First-principles data

We ran PBE0-D3(BJ)/SMD//B3LYP-D4 with no outer waters and a literature proton hydration energy on the loss of H⁺ from [Cd(C3H4N2)(H2O)5]²⁺ to form [Cd(C3H4N2)(OH)(H2O)4]⁺ in aqueous solution (ligand, in any protonation state: imidazole) (remark: the same calculation in ωB97M-V/SMD missed its lab check; the method's mean absolute error on like measurements is 4.1 log units) and found that its acid dissociation constant (pKa) at 25 °C is 12.4. When SiH4 adsorbed on β-Si3N4(0001) with 6.0 NH2 and 6.0 NH per nm² (coverage 0.67 per nm², intact) is calculated with r2SCAN+rVV10 (remark: not checked against measurements), the E_slab+ads − E_slab − E_ads,free is -0.23 eV. We ran scalar-relativistic PBE0 on an isolated neutral Ni–Pb atom pair (lowest electronic state obtained, classical binary collision, repulsive part of the potential only, energy in the centre-of-mass frame) (remark: not checked against measurements) and found that its elastic momentum-transfer cross section Q_m at 100 eV is 4.69 Å², its elastic momentum-transfer cross section Q_m at 300 eV is 3.03 Å², its elastic momentum-transfer cross section Q_m at 1000 eV is 1.70 Å² and its elastic momentum-transfer cross section Q_m at 3000 eV is 0.943 Å². When the reaction W(CO)6 → W(CO)5* + CO at a full inhibitor layer of (dimethylamino)trimethylsilane (bound by SiMe3(NMe2) + H* → SiC3H9* + C2H7N; 2.7 per nm²) on amorphous Al2O3 surface with an OH density of 7.2 nm⁻² (cell footprint 1.11 nm²) is calculated with rev-vdW-DF2//r2SCAN+rVV10 (remark: not checked against measurements; one patch of a glass that a learned potential made; the slab has a lower form), the apparent activation energy relative to the separated reactants is 2.62 eV, the ΔE‡ (from the adsorbed state) is 3.16 eV, the shift of the transition-state energy by the inhibitor, inhibited less uninhibited surface, each at its best site is 1.94 eV, the reaction energy with the products still adsorbed, referenced to the separated reactants is 2.43 eV and the ΔE, separated reactants → separated products is 1.65 eV. We ran DFT-LDA on polar o-Hf0.5Zr0.5O2 with 6.25% of the cations replaced by Sc and 1.56% of the O sites left vacant as compensation (stress-free, one Hf15Zr15Sc2O63 SQS, most favourable unconstrained ferroelectric reversal path identified in a cell of 32 f.u.) (remark: not checked against measurements; its saddle is one of uniform reversal) and found that its polarization reversal barrier is 37.8 meV per formula unit. We ran r2SCAN meta-GGA on a Ga atom (bonded to 4 O; 2.50 Å from the defect) at interstitial H (charge -1; as H on metal; nearest metals Ga at 1.5 Å, Zn at 2.3 Å, Ga at 2.5 Å, Ga at 2.9 Å and Zn at 3.0 Å) in non-crystalline InGaZnO4 (remark: not checked against measurements; a learned potential made the glass; the structure isn't a minimum in HSE06; usually not the lowest form at this charge; without the cell's charged background, about 0.2 eV higher per unit of positive charge; with the core hole its sign may differ) and found that its initial-state Ga 1s core-level binding energy shift relative to the Ga average in the defect-free film is 0.05 eV and its initial-state chemical shift of the Ga 1s XPS binding energy from the same atom's defect-free value is 0.08 eV. When BeSiZr (P63/mmc) (cell and coordinates from the r²SCAN meta-GGA) is calculated with LAK + Boltzmann transport with a constant mean free path (remark: the same calculation in r2SCAN missed its lab check), the low-field Hall coefficient R_0 for H ∥ a at T = 295 K is -1.91 ×10⁻¹⁰ m³/C, the weak-field ordinary Hall constant at 295 K for a c-axis field (positive if hole-like) is -22.7 ×10⁻¹⁰ m³/C and the 295 K ordinary Hall coeff. (low field, avg. over directions, − for electrons, + for holes) is -8.83 ×10⁻¹⁰ m³/C. We ran RPBE//rev-vdW-DF2 on the surface reaction CH3C(O)NC(ads) + O(ads) → CH2C(O)NC(ads) + OH(ads) on Ru(10-15) (remark: not checked against measurements) and found that its energy change of the surface reaction, each species adsorbed on its own is 0.25 eV. When Ga-vacancy-assisted migration of Ga-site Ge in zinc blende gallium phosphide (path: the lowest for long-range travel, charge -2) is calculated with r2SCAN meta-GGA (remark: not checked against measurements), the energy barrier to migration with the cell volume changed hydrostatically by -1.5% is 2.309 eV, the energy barrier to migration with the cell volume changed hydrostatically by +1.5% is 2.303 eV, the minimum hopping barrier among orientations at ε_biaxial = +2% in the (001) plane is 2.174 eV, the minimum hopping barrier among orientations at ε = -1% under uniaxial stress σ ∥ [110] is 2.244 eV and the minimum hopping barrier among orientations at ε = +1% under uniaxial stress σ ∥ [110] is 2.277 eV. When cleavage along a (0001) plane decorated with H interstitials in cobalt (P63/mmc) (1 H per primitive in-plane unit cell (planar density 19.12 × 10¹⁴ cm⁻²), electrically neutral cell, fracture plane between layers originally 1.98 Å apart) is calculated with DFT (PBEsol), the traction at a rigid opening displacement of 0.25 Å is 25.4 GPa, the traction at a rigid opening displacement of 0.45 Å is 30.6 GPa, the traction at a rigid opening displacement of 0.65 Å is 28.6 GPa, the traction at a rigid opening displacement of 0.9 Å is 22.7 GPa, the traction at a rigid opening displacement of 1.4 Å is 10.9 GPa and the traction at a rigid opening displacement of 2.2 Å is 2.65 GPa. When the reaction Mo(NMe2)4 → Mo(NMe2)3* + NMe2* (Mo(NMe2)4 = tetrakis(dimethylamido)molybdenum) on bare TiN(100) surface (cell footprint 1.16 nm²) is calculated with r2SCAN+rVV10 (remark: this method missed its lab check on barriers; a higher saddle may lie on the way; a structure isn't fully relaxed; crowded by its periodic images; the path was followed in a higher electronic state), the ΔE‡ (from the adsorbed state) is 0.94 eV and the apparent activation energy relative to the separated reactants is -2.33 eV. When a t-HfO2 (112) slab in vacuum (P42/nmc, 8 cation layers) (hkl for a 3.6 × 3.6 × 5.2 Å cell, ε_biax = +1.5%, bare) is calculated with r2SCAN+rVV10 (remark: this method missed its lab check; it may have no barrier to the lower form; only metastable), the relative change in interlayer spacing from the bulk value for cation layers 7 and 8 (layer 1 at the face with the higher vacuum level) is -23.1 %.